vdW-DF2 run on Ir4As4Te3Se (R3) finished: hole mass (harmonic mean over directions) = 0.404 m_e, energy of mixing from IrAsTe and IrAsSe in the P213 structure = 13.61 meV/atom
r2SCAN+D3(BJ) run on monoclinic Na₂ThBr₅Cl (Cm) (remark: doubtful) finished: hole mass (harmonic mean over directions) = 1.581 m_e
DFT (r2SCAN) run on YScIn2N4 (Pmm2) (remark: doubtful) finished: hole mass (harmonic mean over directions) = 0.662 m_e
DFT-PBEsol run on Sr2AgO2Cl (R-3m) (remark: doubtful) finished: hole mass (harmonic mean over directions) = 5.097 m_e
DFT (r2SCAN) run on tetragonal TlNaS (P4/nmm) (remark: doubtful) finished: hole mass (harmonic mean over directions) = 1.533 m_e
AM05 run on tetragonal Mg₄S₂SeTe (P4mm) finished: hole mass (harmonic mean over directions) = 0.487 m_e
DFT (LDA) run on triclinic Cd₂Zn₄SeS₅ (P1) finished: hole mass (harmonic mean over directions) = 0.304 m_e
SG4 run on triclinic NaSnAlF₆ (P1) finished: hole mass (harmonic mean over directions) = 2.251 m_e